## amorphous Al2O3 with 7.2 OH per 100 Å² of surface, reaction [C4H10O3P]* + Mo(CO)6 → [C4H10O3P]Mo(CO)5* + CO at a full inhibitor layer of butylphosphonic acid (bound by BuPO3H2 + OH* → PC4H10O3* + H2O; 5.4 per nm²), less one molecule per cell,, surface cell area 1.11 nm²
optB88-vdW//r2SCAN+rVV10 results
remark: not checked against measurements; one patch of a glass that a learned potential made; the reference layer relaxed to a lower form; the slab has a lower form
ΔE, separated reactants → adsorbed products: 1.09 eV
net reaction energy with reactants and products at infinite separation: 1.11 eV

## Ge–H oxidation reaction of Ge(GeH3)3-H (a model cluster for germanium) with the HO2⁻ ion in aqueous solution, extra explicit H2O: 3, etchant: 1 mol/L, mechanism: one-step oxidation
PBE0-D3(BJ)/SMD//B3LYP-D4 results
remark: this method missed its lab check; ωB97M-V's barriers for Ge and SiGe are far above those from measured etch rates
Gibbs free energy barrier at 25 °C (largest rise from the reactants or any preceding minimum): 103.3 kJ mol⁻¹
log10 of the reaction rate per bond in 1/s from the Eyring equation at 25 °C with 1 M etchant: -5.3

## a 2-atom Zn cluster on monolayer WSe2, lowest form found, unreacted with the surface
PBEsol results
remark: the same calculation in r2SCAN+rVV10 missed its lab check
binding energy per atom relative to isolated adatoms (positive = bound): 0.12 eV
energy cost of splitting off one atom as an isolated adatom: 0.25 eV
formation energy per atom with respect to bulk metal: 1.32 eV
per-atom atomisation energy of the adsorbed cluster into gas-phase atoms, leaving the clean slab: 0.27 eV

## a-In-Ga-Zn-O (In:Ga:Zn = 1:1:4) containing an H_i defect, sample #1 (156 atoms), Fermi level at the CBM, relative to ½H2
HSE06 (relaxed in HSE06) results
remark: a learned potential made the glass; not checked against measurements
formation energy of the most favorable site in the +1 charge state: -0.88 eV
energy of formation at the most favourable site (charge -1, only the hydride included at -1): 0.83 eV
defect formation energy at the lowest-energy site (q = -1, OH beside two trapped electrons): -0.01 eV

## reaction Rh(cod)(Cp)* → Rh(cyclo[CH2CH2CHCHCH2CHCHCH])(Cp)* + H* on Rh(111) precovered with 5.7 NH per nm², 1.57 nm² cell, cod: 1,5-cyclooctadiene
harmonic transition-state theory on r2SCAN+rVV10//rev-vdW-DF2 results
remark: the same calculation in rev-vdW-DF2 missed its lab check on clean surfaces' barriers; the slab's lower magnetic state isn't used; may be too fast, as any rise to the separated fragments isn't counted
lg(k_fwd/s⁻¹) at 200 °C: 1.9
lg(k_fwd/s⁻¹) at 300 °C: 3.8
lg(k_fwd/s⁻¹) at 400 °C: 5.2
log10 γ (reaction probability per gas-phase collision with the surface, no blocking by the layer, 300 °C): -3.3

## dissociation step Al(N(CH3)2)3Cl(ad) → Al(N(CH3)2)3(ad) + Cl(ad) on the Al-terminated γ-TiAl(110) slab
harmonic transition-state theory on RPBE//rev-vdW-DF2 results
lg(k_fwd/s⁻¹) at 200 °C: 6.4
lg(k_fwd/s⁻¹) at 300 °C: 7.7
lg(k_fwd/s⁻¹) at 400 °C: 8.6
300 °C reverse rate constant per site at unit coverages, log10(k/s⁻¹): 5.6

## the aqueous oxidation of the Si-Si bond of Si(SiH3)(PH2)(OH)-SiH3 (a cluster model of silicon with phosphorus) by HO2⁻, 3 further explicit waters, etchant at 1 mol/L, multistep oxidation
PBE0-D3(BJ)/SMD//B3LYP-D4 results
remark: this method missed its lab check; the change with temperature is unreliable
log10 of the reaction rate per bond in 1/s from the Eyring equation at 80 °C with 1 M etchant: 6.2

## a-HfO2 functionalized with OH at 6.7 groups/nm², surface Hf atom (bonded to 6 O, and to O of the adsorbate; 3.2 Å below the adsorbate-free surface's top heavy atom) beside intact adsorbed HCOOH, surface coverage 0.84 nm⁻²
r2SCAN+rVV10 results
remark: one small patch, and a learned potential made the glass; at best metastable, as a reacted form is lower
shortest Hf-O bond distance: 2.01 Å
maximum Hf–O bond length: 2.25 Å
Hf–O bond length to the adsorbate: 2.35 Å